Computed values

With r²SCAN+rVV10, we obtain for Ba₃SrB₈O₁₆ (P2, No. 3) a magnetization M of 0.00 Bohr magnetons per atom. Calculations on the sodium silver fluoride Na₂Ag₂F₉ (C2, No. 5) with r2SCAN meta-GGA yield a magnetization M of 0.00 Bohr magnetons per atom. Calculations on the neodymium cobalt boride Nd₃Co₁₁B₄ (P6/mmm, No. 191) with r2SCAN meta-GGA (remark: 4f moments left out) yield a magnetization M of 0.55 Bohr magnetons per atom. In experiments on it, the saturation moment per atom is 0.6567 μB. With r²SCAN+U, we obtain for the actinium nickel cobalt oxide Ac₂NiCoO₆ (P4/mmm, No. 123) a magnetization M of 0.30 Bohr magnetons per atom. With r2SCAN meta-GGA, we obtain for the lithium barium oxide Li₂Ba₃O₄ (C2/c, No. 15) a magnetization M of 0.00 Bohr magnetons per atom. With GGA-PBE, we obtain for the vanadium tungsten boride VWB (Cmcm, No. 63) a magnetization M of 0.00 Bohr magnetons per atom. With r2SCAN meta-GGA, we obtain for YbHfTa2Ge2 (P4mm) (remark: the magnetic order is undecided) a magnetization M of 0.19 Bohr magnetons per atom. Calculations on TiRh5As (P4/mmm) with r2SCAN meta-GGA yield a magnetization M of 0.00 Bohr magnetons per atom. With r2SCAN meta-GGA, we obtain for the lithium copper zirconium oxide Li₂CuZrO₄ (Cccm, No. 66) a magnetization M of 0.00 Bohr magnetons per atom. Calculations on the aluminum molybdenum fluoride Al₂MoF₉ (P3̄m1, No. 164) with r²SCAN+U yield a magnetization M of 0.00 Bohr magnetons per atom. With r2SCAN meta-GGA, we obtain for the titanium nickel silicide TiNi₄Si (Pmn2₁, No. 31) a magnetization M of 0.00 Bohr magnetons per atom. Calculations on the radium bismuth oxide Ra₂BiO₄ (I4/mmm, No. 139) with r2SCAN meta-GGA yield a magnetization M of 0.00 Bohr magnetons per atom. With r2SCAN meta-GGA, we obtain for the strontium iridium niobium oxide Sr₂IrNbO₆ (P2₁/c, No. 14) a magnetization M of 0.00 Bohr magnetons per atom. With GGA-PBE, we obtain for the thulium osmium iridium boride Tm₂OsIr₃B₄ (C2, No. 5) (remark: 4f moments left out) a magnetization M of 0.00 Bohr magnetons per atom. With GGA-PBE, we obtain for Cs2NaMn3F12 (C2/m) a magnetization M of 0.67 Bohr magnetons per atom. With r²SCAN+U, we obtain for Sr₃Ni₂O₄(PO₄)₂ (C2/m, No. 12) a magnetization M of 0.04 Bohr magnetons per atom.